Simulation summary

| crystal | symmetry | functional | result |
|---|---|---|---|
| hexagonal LaTiGa4 | P6/mmm | PET-OMat-S (machine-learned potential) | C44 67.71 GPa; Poisson's ratio (Voigt–Reuss–Hill average) 0.288; longitudinal sound velocity v_l (polycrystalline) 4.386 km s⁻¹; speed of sound (shear waves, polycrystal) 2.393 km s⁻¹; Debye characteristic temperature from elastic data 294.6 K |
| trigonal Al3SbAs2 | P3m1 | PET-OMat-S+D3(BJ) (machine-learned potential) | C44 30.93 GPa |
| rhombohedral RbBiF4 | R-3m | SevenNet-l3i5 (machine-learned potential) | C44 19.23 GPa; Poisson's ratio (Voigt–Reuss–Hill average) 0.310; longitudinal sound velocity v_l (polycrystalline) 3.506 km s⁻¹; speed of sound (shear waves, polycrystal) 1.840 km s⁻¹; Debye characteristic temperature from elastic data 230.1 K |
| ScInN2 | P4/mmm | PET-MAD-S 1.6 (machine-learned potential) | C44 134.4 GPa; Poisson's ratio (Voigt–Reuss–Hill average) 0.235; longitudinal sound velocity v_l (polycrystalline) 7.459 km s⁻¹; speed of sound (shear waves, polycrystal) 4.387 km s⁻¹; Debye characteristic temperature from elastic data 632.6 K |